(101) YB2C2 surface in I4/mcm, #140, 12.7 Å film; r2SCAN meta-GGA; mean distance to the nearest neighbour: 1.715 Å; distance between the film's outermost nuclei: 11.36 Å; shortest distance between two atoms: 1.405 Å